We ran transition-state theory on r²SCAN+rVV10 on the reaction SiH2(g) + Cl* → SiH2Cl* (insertion in a surface bond) at a surface Si atom that is rebonded to a step on Cl-covered Si(001)-2×1 with rebonded SB steps (4.73 nm² supercell) (remark: not checked against measurements; a higher saddle may lie on the way; a structure isn't fully relaxed) and found that its log10 of the reaction rate per free site in s⁻¹ from the gas at 1 Torr and 600 °C is 4.6, its log10 of the reaction rate per free site in s⁻¹ from the gas at 1 Torr and 800 °C is 4.2 and its log10 of the reaction rate per free site in s⁻¹ from the gas at 1 Torr and 1000 °C is 3.9.

When the etch step (*O)2SiF2 + Cl(g) → (*O)SiClF2 + *O• (Cl• breaking the Si-O back bond, from the Si side; once the site has reacted with 1 HF) on am-SiO2 with 4.1 F per nm² of surface (initial Si site coordination: 2 F at 1.56/1.57 Å + 2 O at 1.60/1.60 Å, A_cell = 1.45 nm²) is calculated with transition-state theory on r²SCAN+rVV10 (remark: this method missed its lab check on barriers; one patch of a glass that a learned potential made; one site of one small amorphous model; semilocal DFT tends to lower or remove radicals' barriers; the surface is metastable, as it has a lower form; without the halogen atom's spin-orbit coupling), the log10 of the reaction rate per free site (s⁻¹) from the gas at 1 Torr and 25 °C is -11.6, the log10 of the reaction rate per free site (s⁻¹) from the gas at 1 Torr and 250 °C is -5.1 and the log10 of the reaction rate per free site (s⁻¹) from the gas at 1 Torr and 600 °C is -1.5.